According to r2SCAN, a free-standing 1.74 nm thick (110) film of TaC (space group Fm-3m) (11 atomic layers, 300 K, current along [1-10]) (remark: not checked against measurements) has a ballistic conductance normalised to width of 15.2 G₀/nm, a specific ballistic conductance Gb/A of 0.679 ×10¹⁵ S/m², a ballistic conductance per unit area relative to bulk of 0.633 and a fraction of bulk conductivity at the same constant scattering time of 0.372. According to PBEsol on rescaled r2SCAN geometries, a freestanding 1.12 nm thick membrane with (110) surface orientation, made of W (space group No. 229) (5 atomic layers thick, top surface covered by an ordered chlorine overlayer at 7 atoms nm⁻², T = 300 K, current ∥ [001]) (remark: not checked against measurements; the adsorbed atoms are so close that they probably repel and overlap) has a ballistic conductance normalised to width of 12.1 G₀/nm, a specific ballistic conductance Gb/A of 0.837 ×10¹⁵ S/m², a ballistic conductance per unit area relative to bulk of 0.846, a fraction of bulk conductivity at the same constant scattering time of 0.587 and a ballistic conductance relative to the clean film along the same crystal direction of 0.652. At the RPBE on rescaled r2SCAN geometries level, a freestanding 1.18 nm thick membrane with (100) surface orientation, made of AlSc (space group No. 221) (7-atomic-layer slab, Al termination on both surfaces, 300 K, current ∥ [010]) (remark: not checked against measurements) shows a ballistic conductance normalised to width of 5.55 G₀/nm, a specific ballistic conductance Gb/A of 0.360 ×10¹⁵ S/m², a ballistic conductance per unit area relative to bulk of 0.949 and a fraction of bulk conductivity at the same constant scattering time of 1.09. According to RPBE on rescaled r2SCAN geometries, a freestanding 1.91 nm thick membrane with (100) surface orientation, made of OsSi (space group No. 221) (13-atomic-layer slab, Si termination on both surfaces, 300 K, current ∥ [010]) (remark: not checked against measurements; functionals differ widely on its moments) has a ballistic conductance normalised to width of 16.0 G₀/nm, a specific ballistic conductance Gb/A of 0.641 ×10¹⁵ S/m², a ballistic conductance per unit area relative to bulk of 1.40 and a fraction of bulk conductivity at the same constant scattering time of 0.763. According to PBEsol on rescaled r2SCAN geometries, a free-standing 2.25 nm thick (100) film of HfN (space group Fm-3m) (10 atomic layers, 300 K, current along [001]) (remark: not checked against measurements) has a ballistic conductance normalised to width of 27.7 G₀/nm, a specific ballistic conductance Gb/A of 0.958 ×10¹⁵ S/m², a ballistic conductance per unit area relative to bulk of 0.889 and a fraction of bulk conductivity at the same constant scattering time of 0.795. According to r2SCAN, a freestanding 1.09 nm thick membrane with (001) surface orientation, made of HfSi₂ (space group No. 63) (6 atomic layers thick, [11̄0] transport direction, T = 300 K) (remark: not checked against measurements) has a ballistic conductance normalised to width of 3.95 G₀/nm, a specific ballistic conductance Gb/A of 0.280 ×10¹⁵ S/m², a ballistic conductance per unit area relative to bulk of 1.15 and a fraction of bulk conductivity at the same constant scattering time of 1.40. According to PBEsol on rescaled r2SCAN geometries, a free-standing 1.91 nm thick (111) film of TaN (space group Fm-3m) (15 atomic layers, both faces Ta-terminated, 300 K, current along [1-21]) (remark: not checked against measurements) has a ballistic conductance normalised to width of 23.0 G₀/nm, a specific ballistic conductance Gb/A of 0.941 ×10¹⁵ S/m², a ballistic conductance per unit area relative to bulk of 0.562 and a fraction of bulk conductivity at the same constant scattering time of 0.380. According to r2SCAN, a freestanding 1.17 nm thick membrane with (101̄0) surface orientation, made of Ru (space group No. 194) (10 atomic layers thick, both surfaces Ru-terminated and cut 0.78 Å above the subsurface layer, ordered F overlayer of 8.7 atoms nm⁻² on top, T = 300 K, current in the [0001] direction) (remark: not checked against measurements; magnetic here, unlike the bulk, perhaps spuriously; functionals differ widely on its moments) has a ballistic conductance normalised to width of 13.0 G₀/nm, a specific ballistic conductance Gb/A of 0.857 ×10¹⁵ S/m², a ballistic conductance per unit area relative to bulk of 0.510, a fraction of bulk conductivity at the same constant scattering time of 0.281, a G↑/(G↑ + G↓) in the ballistic limit (↑ = majority spin) of 50 % and a ballistic conductance relative to the clean film along the same crystal direction of 0.799.